Calculated properties

NbPt2S5Se [P3m1]; PBEsol+DMFT; largest lasting moment of a d shell in the paramagnet: 0.212 μB; largest instantaneous moment of a d shell: 1.696 μB; mass enhancement of the quasiparticles: 1.144
Ni3In [Pm-3m], +2.4% uniaxial strain along [001]; PBEsol+DMFT; largest lasting moment of a d shell in the paramagnet: 0.211 μB; largest instantaneous moment of a d shell: 1.004 μB; mass enhancement of the quasiparticles: 1.915